We ran PBE0-D3(BJ)//ωB97X-D3(BJ) on the reactant complex of the gas-phase insertion Si(CH3)3(N(CH3)2) + GeH2 → CH3GeH2Si(CH3)2N(CH3)CH3 (singlet spin state) (remark: not checked against measurements) and found that its H_rel (298 K, separated reactants as zero) is -116.6 kJ/mol.

When a substitutional Au impurity in cubic diamond (carbon) (charge +2, spin 1/2, about C3v symmetry, nucleus: C with 4 C at 1.52 to 1.54 Å, 5.46 Å from the atom with the most spin, mean of 3 alike) is calculated with hybrid DFT (HSE06), the A(¹³C) principal value (smallest in magnitude) is 6.63 MHz, the middle principal component of the carbon-13 HFC tensor (ordered by magnitude) is 6.78 MHz, the largest-magnitude principal value of the ¹³C hyperfine tensor is 10.7 MHz and the core spin-polarisation contribution to the ¹³C Fermi contact term is -1.16 MHz.

When the etch step (*Ge)3Ge(OCH3) + HF(g) → (*Ge)2GeF(OCH3) + *GeH (HF breaking the Ge-Ge back bond) on Ge(111), with one H on each top Ge atom (1.25 nm² cell) is calculated with transition-state theory on r2SCAN+rVV10 (remark: this method missed its lab check on barriers), the log10(rate/s⁻¹) per free site, from the gas at 1 Torr and 25 °C is -21.5, the log10(rate/s⁻¹) per free site, from the gas at 1 Torr and 250 °C is -10.9, the log10(rate/s⁻¹) per free site, from the gas at 1 Torr and 600 °C is -5.2, the log10 of the unimolecular rate constant in s⁻¹ at 25 °C, adsorbed state to transition state is -20.9, the log10 of the unimolecular rate constant in s⁻¹ at 250 °C, adsorbed state to transition state is -6.5 and the log10 of the unimolecular rate constant in s⁻¹ at 600 °C, adsorbed state to transition state is 1.2.

We ran finite-field PBEsol on those unreacted Si-H bonds that were held in place (4 per cell) around the step O-H* + SiMe3(NMe2) → O-SiMe3* + HNMe2 on Si(100)-(2×1), with one OH and one H on each dimer, and every OH on the same side of the row (1.2 nm² cell) (remark: not checked against measurements; each bond is taken as a local mode) and found that its ΣI_IR of their stretches (before the step, E ∥ surface normal) is 57 km/mol.

When a Cd dopant on a Si site in 4H-silicon carbide (4H polytype, charge +1, spin 3/2, on the hexagonal site of Si, about C3v symmetry, nucleus: Si with 4 C at 1.86 to 1.89 Å, 1.86 Å from the atom with the most spin, mean of 6 alike) is calculated with PBEsol on HSE06 geometries (remark: the isotropic part lacks core polarization), the Si-29 contact hyperfine constant is 4.87 MHz and the axial component b of the ²⁹Si hyperfine tensor (A∥ = a + 2b) is -0.40 MHz.

When migration of the H atom deeper into ScSi at its Sc-terminated (010) surface (axes c < a < b, the most weakly bound atom of an adsorbed layer of 10.3 H atoms/nm² (6 per cell), with the others left on the surface, from its most stable site on the surface to that up to 2.15 Å deep, no tunneling) is calculated with RPBE + harmonic transition-state theory on rescaled rev-vdW-DF2 geometries and vibrations (remark: not checked against measurements), the log10 of the rate coefficient in 1/s at 200 °C is 2.5, the log10 of the rate coefficient in 1/s at 300 °C is 4.4 and the log10 of the rate coefficient in 1/s at 400 °C is 5.7.

When the gas-phase dissociative ionization e⁻ + CoCp(PMe3) → CoCp + PMe3⁺ + 2 e⁻ is calculated with PBE0-D3(BJ)//ωB97X-D3(BJ) (remark: not checked against measurements), the thermodynamic threshold (T = 0 K) is 9.60 eV.

We ran DFT (LDA) on AbbA BaaB AbbA BaaB-stacked 4-layer GaS (site order: bottom to top, uppercase = anion) (remark: not checked against measurements) and found that its E_VBM − E_vac (top side) is -5.833 eV and its conduction band minimum relative to the top vacuum level is -4.218 eV.

We ran DFT (r2SCAN) on Ga interstitial in a-ZrO2 (charge state +1, ground-state site in each structural model, averaged over models) (remark: this method missed its lab check; a learned potential made the glass) and found that its shortest interatomic distance from Ga is 2.06 Å.

We ran RPBE//rev-vdW-DF2 on the reaction Al(CH3CH(CH2)CH3)2Cl* → Al(CH3CH(CH2)CH3)Cl* + CH3CH(CH2)CH3* on Al-terminated D023-ZrAl3(110) (remark: this method puts whole depositions too far uphill) and found that its reaction energy for separately adsorbed reactants and products is -0.52 eV.

We ran r2SCAN on r2SCAN+rVV10 geometries on HfS2 (P-3m1) with Re on 11.1% of the Hf sites (1.7×10²¹ cm⁻³) (bulk layered crystal, periodic array of neutral dopants, at the undoped r2SCAN+rVV10 lattice, no spin-orbit coupling) (remark: not checked against measurements) and found that its net magnetisation per impurity atom is 3 μB, its local spin moment m_Re is 2.14 μB and its magnetic moment on the ligands of Re is 0.25 μB.

When a shorted capacitor of polar (Pca21) Hf0.5Zr0.5O2 (001) between Nb-ended NbN(111) electrodes (8 cation planes thick, ordered alloy, rock-salt NbN strained to fit the film, abrupt single-domain model, polarization counted from cubic fluorite) is calculated with RPBE on r2SCAN+rVV10 geometries (remark: the same calculation in HSE06 missed its lab check; an electrode reconstructed; a band edge may be pinned at the Fermi level; electrons in the film probably pin an interface's barrier), the φ_Bn at the interface where P points from the film into the electrode is 0.33 eV.